First-principles data

[PET-OMat-S (machine-learned potential)] Mg2Cu2SnSb (Pmn21): volume = 20.1 Å^3/atom
[HSE06 hybrid DFT] rhombohedral ordered AlP0.6As0.4 (#160): calculated maximum bandgap in the neighbourhood of the Fermi energy = 2.058 eV, calculated HOMO-LUMO gap = 2.058 eV